[r2SCAN on r2SCAN+rVV10 geometries] Hf in place of Zr at the 180° domain wall on (100) in polar orthorhombic (Pca21) Hf0.5Zr0.5O2, with the tetragonal pattern reversed and the polar layers in register, cations ordered in planes that alternate along c, charge 0, defect at (0.5, 0, 0.5) of the non-polar parent's cell, one defect per 51 Å² of wall (remark: not checked against measurements): domain-wall binding energy of the defect (positive = bound) = 0.004 eV, magnitude of ΔE between the domains on either side of the wall = 0.001 eV